Cr₃Be₃C in Fd3̄m, cubic
functional: r²SCAN
calculated band-gap energy: 0.00 eV

Mg₂B₅ in P6/m, hexagonal
functional: r²SCAN
calculated band-gap energy: 0.00 eV

BiOsO₄ in C2/c, monoclinic
functional: HSE06
calculated band-gap energy: 1.53 eV

GaSbO₃ in R3̄, rhombohedral
functional: r2SCAN+rVV10
calculated band-gap energy: 3.28 eV

YNiCoO4 in Pmmn
functional: r2SCAN+U
calculated band-gap energy: 2.19 eV

Th₅AsP₃ in Cm, monoclinic
functional: HSE06
calculated band-gap energy: 0.00 eV

Ca3Sb in I4/mmm
functional: r²SCAN
calculated band-gap energy: 0.00 eV

CuHgPCl in P2₁/c, monoclinic
functional: r2SCAN+rVV10
calculated band-gap energy: 1.20 eV

Al2Te2S in P21/c
functional: r2SCAN+rVV10
calculated band-gap energy: 2.28 eV

MgSe₃ in P1̄, triclinic, NSP calculation
functional: r2SCAN+rVV10
calculated band-gap energy: 0.78 eV

ordered Cs₀.₆Rb₀.₄Au in R3̄m, rhombohedral
functional: r²SCAN
calculated band-gap energy: 2.38 eV

ZrAs₂Se₅ in P1̄, triclinic
functional: r2SCAN+rVV10
calculated band-gap energy: 0.32 eV